DFT results

Compound, Space group, System, Method, Remark, Result
ordered RhIn0.2Al0.8, "P4/mmm, No. 123", -, optB86b-vdW, -, calculated band gap 0.00 eV
Zn3SeTe2, "Pmm2, No. 25", "antimony atom occupying a tellurium lattice site (site 2 of 3), substituted fraction x = 1/8", PBEsol, -, substitution energy 1.43 eV
Sc3C, "R-3m, No. 166", "(11-20) slab, 6.5 Å thick film", HISS, -, calculated band gap 0.00 eV
HgP2, "P6_3/mmc, No. 194", -, MACE-MPA-0 (machine-learned potential), -, shear modulus (Hill average) 11.81 GPa; Young's modulus (Hill average) 29.38 GPa; elastic constant C11 88.44 GPa; elastic constant C12 35.53 GPa; elastic constant C13 6.70 GPa; elastic constant C33 6.91 GPa
TiIrSi, "P31m, No. 157", "manganese atom occupying a titanium lattice site, substituted fraction x = 1/9", PBEsol, -, density of states within about 0.4 eV of the Fermi level 0.664 states/eV per atom; spin polarisation near the Fermi level -4.87 %; net spin moment of the cell 2.59 μB; largest spin moment on one atom 3.056 μB
manganese(II) carbonate (MnCO3), "P2/c, No. 13", "(001) slab, 11.6 Å thick film", r2SCAN, not the ground state, electron affinity 2.56 eV
Ti4GaSn, "P-6m2, No. 187", "(11-20) slab, 6.9 Å thick film", rev-vdW-DF2, -, calculated band gap 0.00 eV
YAgSe2, P-3m1, "(11-20) surface, 16.1 Å film", PBEsol, -, electron affinity 3.86 eV
TiNbSi4, C2/m, "(100) surface, 13.6 Å film", HSE12s, -, calculated band gap 0.00 eV
gamma-molybdenum monocarbide, -, -, HSE06, -, volume 10.1 Å³/atom
ordered CuAlSTe0.5Se0.5, "Pm, No. 6", -, LDA, doubtful: it includes the strain energy of another functional's geometry, energy of mixing from CuAlSTe and CuAlSSe in the Ama2 structure 2.443 meV/atom
SnGe2SiO8, Cmmm, "neutral Ge vacancy, 24-atom cell", PBEsol, -, net spin moment of the cell 3.962 μB; largest spin moment on one atom 0.485 μB
magnesium heptaboride (MgB7), "C2/m, No. 12", "antimony atom occupying a magnesium lattice site (12-fold site), substituted fraction x = 1/8", rMS-RPBEl, -, calculated gap between filled and empty levels 0.000 eV
ScMnSi, -, "thin (100)-oriented layer, thickness t ≈ 8 Å (ordered-cell indices), Cr substitution at the outermost Mn sites", HSE06, doubtful, work function 3.73 eV
NdRu4Sb12, Im-3, -, MVS, -, density of states within about 0.4 eV of the Fermi level 0.594 states/eV per atom; spin polarisation near the Fermi level 17.06 %; largest spin moment on one atom 3.165 μB
Co4Ga3Sn, "R-3m, No. 166", "neutral cobalt vacancy (next to 6 Co, 7 Ga and 1 Sn), 32 atoms per supercell", r2SCAN+rVV10, "doubtful: the run may have ended in a false, metastable or unconverged electronic or spin state", density of states within about 0.4 eV of the Fermi level 0.437 states/eV per atom; spin polarisation near the Fermi level 1.23 %; net spin moment of the cell 9.616 μB; largest spin moment on one atom 0.929 μB
vanadium diselenide (VSe2), -, nanosheet, LDA, "doubtful: the moment doesn't fit the electron count, so bands are partly filled on this k-mesh", largest spin moment on one atom 1.021 μB
BaIrNiZn, "R3m, No. 160", -, HSE06, -, calculated band gap 0.00 eV
D019 WIr3, "P6_3/mmc, No. 194", -, PBEsol+SOC, -, density of states within about 0.4 eV of the Fermi level 0.599 states/eV per atom
IrRhZnGa, "F-43m, No. 216", "palladium atom occupying an iridium lattice site, 25% Pd doping", LDA (VWN), -, density of states within about 0.4 eV of the Fermi level 0.235 states/eV per atom
Y4BiAsTe2, "P2/m, No. 10", "neutral bismuth vacancy, 32 atoms per supercell", vdW-DF-cx, -, density of states within about 0.4 eV of the Fermi level 0.477 states/eV per atom
FeRh2Pt, "I-4m2, No. 119", "(100) slab, 5.7 Å thick film", vdW-DF-C09, -, net magnetic moment 1.05 μB/atom
YZrSe3, "P2_1/m, No. 11", -, r2SCAN, -, density of states within about 0.2 eV of the Fermi level 0.579 states/eV per atom
Al2PSb, I-42d, "S substituting for Sb, 1 in 10", r2SCAN, -, lattice constant a 5.788 Å; lattice constant c 11.50 Å; mean distance from the doped site to its 4 nearest neighbours 2.501 Å; change in volume per atom -1.954 %
Sn2TeS6, "P-31m, No. 162", "nanosheet, 4-layer stack", r2SCAN+D3(BJ), doubtful: the cell may not be fully relaxed, cleavage energy 0.30 J/m2
BaYZn2Ge2, P63/mmc, "Cu substituting for Zn, 1 in 12", r2SCAN, "doubtful: the cells may be in different spin or electronic states, so their differences needn't come from the stated change", density of states within about 0.4 eV of the Fermi level 0.399 states/eV per atom; spin polarisation near the Fermi level 13.42 %; net spin moment of the cell 3.288 μB; largest spin moment on one atom 0.164 μB
TaTi4Nb4, "Fmm2, No. 42", -, MS-B86bl, doubtful: it includes the strain energy of another functional's geometry, energy of mixing from Ta5Nb4 and Ti5Nb4 in the Fmmm structure 11.25 meV/atom
Ba3Al2GeSi, -, "thin (100)-oriented layer, around 11 Å in thickness, indices relative to the ordered structure's axes", HSE06, -, density of states within about 0.2 eV of the Fermi level 0.685 states/eV per atom
Rh2Pd3, -, "thin (0001)-oriented layer, ~11 Å thick ({111} of the parent cubic lattice), outermost Rh replaced by Co", PBEsol+SOC, -, calculated band gap 0.00 eV
NbVW2, "F-43m, No. 216", "titanium atom occupying a vanadium lattice site, substituted fraction x = 1/8", r2SCAN+SOC, -, density of states within about 0.4 eV of the Fermi level 0.895 states/eV per atom
PdCuAg3Au3, "C2, No. 5", -, r2SCAN, -, density of states within about 0.4 eV of the Fermi level 0.308 states/eV per atom; energy of mixing from PdCuAu6 and PdCuAg6 in the I4/mmm structure -44.99 meV/atom
NiAuSn6, "C2/m, No. 12", "lead atom occupying a tin lattice site (site 3 of 4), substituted fraction x = 1/24", OFR2, doubtful: it includes the strain energy of another functional's geometry, substitution energy 0.19 eV